crystal	case	theory	remark	soft-mode frequency along a [cm-1]	soft-mode frequency along b [cm-1]	soft-mode frequency along c [cm-1]	soft-mode share of the ionic permittivity along a	soft-mode share of the ionic permittivity along b	soft-mode share of the ionic permittivity along c
perovskite (CaTiO<sub>3</sub>)_8 containing 1 Ca-site Sr and 1 Ti-site Hf	one quasi-random cell, stress-free, space group P1, pseudocubic axes a ≤ b ≤ c	r2SCAN+rVV10	this method missed its lab check; the perovskite cell's tilts and polarity may come from its cation order; the cell is polar, so this may be a frozen ferroelectric's response	49	105	105	0.61	0.34	0.20
(111) MgO/ZnO superlattice in the rock-salt structure	2 and 1 cation planes in turn, stress-free, space group P-3m1, pseudocubic axes a ≤ b ≤ c	r2SCAN+rVV10	this method missed its lab check	159	159	159	0.14	0.14	0.14
perovskite BaTiO<sub>3</sub> with 1 Mg_Ti and 2 Nb_Ti substitutions in 8 formula units	lowest arrangement found, stress-free, space group Cm, pseudocubic axes a ≤ b ≤ c	LDA	the same calculation in r2SCAN+rVV10 missed its lab check; the cell is polar, so this may be a frozen ferroelectric's response	95	95	117	0.15	0.15	0.65
perovskite phase of NaTaO<sub>3</sub>	(111) film at +2% biaxial strain, space group P21/c, pseudocubic axes a ≤ b ≤ c	LDA	the same calculation in r2SCAN+rVV10 missed its lab check; r2SCAN+rVV10 missed a lab check of how strain shifts anatase's soft mode; the soft mode is very sensitive to the pseudopotentials	85	85	81	0.52	0.52	0.89
rock-salt CaO supercell with 2 of its 16 Ca atoms replaced by Zn	one quasi-random cell, stress-free, space group Fmmm, pseudocubic axes a ≤ b ≤ c	LDA	the same calculation in r2SCAN+rVV10 missed its lab check; functionals disagree on whether it's polar	32	32	65	0.67	0.67	0.65
Ruddlesden-Popper-type Ca<sub>4</sub>Hf<sub>3</sub>O<sub>10</sub>	(001) film at +2% biaxial strain, space group P21/c, the ideal Ruddlesden-Popper cell's axes a ≤ b	PBEsol	the same calculation in r2SCAN+rVV10 missed its lab check; the Ruddlesden-Popper cell can't hold tilts that may lower it; r2SCAN+rVV10 missed a lab check of how strain shifts anatase's soft mode	152	152	120	0.16	0.16	0.15
perovskite phase of GdScO<sub>3</sub>	(110) film at -2% biaxial strain, space group Pnma, pseudocubic axes a ≤ b	LDA	the same calculation in r2SCAN+rVV10 missed its lab check; r2SCAN+rVV10 missed a lab check of how strain shifts anatase's soft mode	173	173	136	0.28	0.28	0.62
perovskite (BaTiO<sub>3</sub>)_8 containing 2 Ba-site Nd and 2 Ti-site Al	one quasi-random cell, stress-free, space group Cm, pseudocubic axes a ≤ b ≤ c	PBEsol	the same calculation in r2SCAN+rVV10 missed its lab check; the cell is polar, so this may be a frozen ferroelectric's response	52	86	86	0.64	0.16	0.16